Calculated properties

isolated neutral Cl–Cl atom pair, lowest state found, referenced to the free atoms by scalar-relativistic LDA (remark: not checked against measurements) → E_int at R = 0.15 Å 10239.5 eV, E_int at R = 0.2 Å 5877.4 eV, E_int at R = 0.25 Å 3713.9 eV, E_int at R = 0.3 Å 2553.2 eV, E_int at R = 0.35 Å 1810.7 eV, E_int at R = 0.4 Å 1281.8 eV
amorphous In-Ga-Zn-O (In:Ga:Zn = 2:1:3), In atom (neighbours O at 2.12, 2.13, 2.17 and 2.26 Å; nearest metal In at 3.16 Å; 2.06 Å from the defect) with the most spin in its sphere at an O vacancy (charge +1; the missing O was bonded to 2 In and 1 Zn; nearest metals In at 2.1 Å, In at 2.3 Å, Zn at 2.3 Å, In at 3.0 Å and In at 3.2 Å) by HSE06 on r2SCAN geometries (remark: a learned potential made the glass; this form is never the stable one in HSE06) → l = 0 component of the spin population in the atom's PAW augmentation sphere 0.125 electrons, p spin population ρp inside the atom's PAW sphere 0.073 electrons, l = 2 spin population in the atom's PAW augmentation sphere 0.008 electrons
a-HfO2 (initially 6.7 OH/nm²) with 1.7 OH/nm² replaced by Br, cell area 1.20 nm² by r2SCAN+rVV10 (remark: a rebuilt layer, which a real surface needn't reach; one patch of a glass that a learned potential made) → VBM position of the slab on the absolute vacuum scale -6.59 eV, LUMO energy of the slab with respect to the vacuum level -2.50 eV
amorphous InGaZnO4 of low density (5.53 g/cm³), O atom (bonded to 1 In, 1 Ga and 1 Zn; 3.03 Å from the defect) at interstitial H (charge -1; as a hydroxyl; nearest metals Ga at 2.4 Å, In at 2.6 Å, In at 2.8 Å, Ga at 2.8 Å and In at 2.8 Å) by LAK on r2SCAN geometries (remark: such values missed their lab check; a learned potential made the glass; the structure isn't a minimum in HSE06; metals trap two of the electrons, and in HSE06 such forms are almost never as stable as charge +1; includes a lasting rearrangement of the glass) → C_Q(¹⁷O) 5.12 MHz